Calculated properties

Measurements on RbF (Fm-3m) find a bulk modulus of 26.68 GPa (rocksalt, 298 K, isothermal, from compiled elastic constants). According to DFT-PBE, rocksalt rubidium fluoride has a bulk modulus of 25 GPa.